Calculations on an extra Ag atom in methyl-doped organosilicate glass (SiCOH) at one CH3 to three Si (Fermi energy at midgap) with DD-PBE0 on r²SCAN geometries (remark: not checked against measurements; the glass is a bond-switching model) yield a most stable charge state of 1 e. With r2SCAN, we obtain for an additional sodium atom in the amorphous GeSe matrix (Fermi energy at midgap) (remark: not checked against measurements; a learned potential made the glass) a most stable charge state of 1 e. Calculations on one Ir interstitial in phosphorus-doped silica glass with one P per eight Si (Fermi energy at midgap) with r2SCAN (remark: not checked against measurements; the glass is a bond-switching model) yield a most stable charge state of 0.00 e. With HSE06 on r²SCAN geometries, we obtain for In on Si's site at the Si core of the basal 90° Shockley partial in SiC [P63mc] (4H polytype, Burgers vector 1/3⟨1-100⟩, line along ⟨11-20⟩, glide plane (0001), core structure: glide set, with the double-period reconstruction, one defect per 12.3 Å of line) (remark: not checked against measurements) a most stable charge state (at the core, Fermi level at mid-gap) of -1 e, a most stable charge state (in the bulk, Fermi level at mid-gap) of -1 e, a transition level above the bulk valence band (+1/-1, at the core) of 1.06 eV and a transition level above the bulk valence band (0/-1, in the bulk) of 0.37 eV. Calculations on an interstitial Ti impurity in hydrogenated silicon nitride dielectric (amorphous SiN:H, [H] = 20 at.%) (Fermi energy at midgap) with r²SCAN+rVV10 on r²SCAN geometries (remark: not checked against measurements; the glass is a bond-switching model; no lower charge was tried) yield a most stable charge state of 1 e. Calculations on an additional iridium atom in the amorphous Y$_2$Si$_2$O$_7$ matrix (Fermi energy at midgap) with DD-PBE0 on r²SCAN geometries (remark: not checked against measurements; a learned potential made the glass) yield a most stable charge state of 1 e. With DD-PBE0 on r²SCAN geometries, we obtain for a single La interstitial in bond-switching amorphous SiO$_2$ of ordinary density (Fermi energy at midgap) (remark: not checked against measurements; the glass is a bond-switching model) a most stable charge state of 2 e. With DD-PBE0 on r²SCAN geometries, we obtain for an additional calcium atom in the amorphous Si$_2$N$_2$O matrix (Fermi energy at midgap) (remark: not checked against measurements; a learned potential made the glass; no lower charge was tried; the guest binds to a flaw of the glass in some cells) a most stable charge state of 0.00 e.